Calculated properties

PBEsol gives the point defect Ga_P⁰ (next to 3 Al and 1 Ga) in rhombohedral GaAlP₂ (space group No. 160) (28-atom cell, from the pure elements) an E_form of 3.49 eV.